Task: estimate the SG4 result for Sn2Te2Se (space group Cmc21) (on the lattice of Ge2Te2Se).
Answer: density of states within about 0.2 eV of the Fermi level 0.338 states/eV per atom

Experimentally, Cs2CeCl6 (phase not stated) has a formation enthalpy of -2.2733 eV/atom (298 K).
Task: estimate the PET-OMat-S (machine-learned potential) result for trigonal cesium hexachlorocerate(IV) (Cs2CeCl6) (space group P-3m1).
Answer: formation energy -2.25 eV/atom

Q: What does HSE06+D3 give for monoclinic C2H6O6 (space group P2_1/c) (at 1.5 gigapascals)?
A: The lowest optical phonon at the zone centre (negative if imaginary) is 69.29 cm⁻¹.

Q: What does DFT-r2SCAN give for tetragonal Fe2Ni9Cu (space group P4/mmm)?
A: The density of states within about 0.4 eV of the Fermi level is 0.728 states/eV per atom, the spin polarisation near the Fermi level is -57.26 % and the largest spin moment on one atom is 3.113 μB.